Computed values

C₂VWZr (R3m) by DFT (LDA) (remark: doubtful: it includes the strain energy of another functional's geometry) -> E_form -0.5 eV atom⁻¹
Co2AlNi (Pmmm) by PET-OMat-S (machine-learned potential) -> E_form -0.2 eV atom⁻¹
Al₂CdO₆Zn₂ (R3m) by SevenNet-0 (machine-learned potential) -> E_form -2.0 eV atom⁻¹
BiO₃Sc (Pnma) by DFT (PBEsol) -> E_form -2.5 eV atom⁻¹
Ru₆Si₄SrTi (P6/mmm) by SevenNet-0 (machine-learned potential) -> E_form -0.4 eV atom⁻¹
BaMn2Ga2O6 (I-42m) by PBE+U -> E_form -2.1 eV atom⁻¹
BIn₅P₆ (Cm) by DFT (LDA) (remark: doubtful: it includes the strain energy of another functional's geometry) -> E_form -0.1 eV atom⁻¹
CrDySi₂Sm (C2/m) by DFT (PBE) -> E_form -0.6 eV atom⁻¹